Simulation summary

PBEsol predicts that rhombohedral Sc2AlInO6 [R3] (remark: doubtful: it includes the strain energy of another functional's geometry) has a formation energy referenced to the R32 phases of ScInO3 and ScAlO3 of -8.010 meV/atom.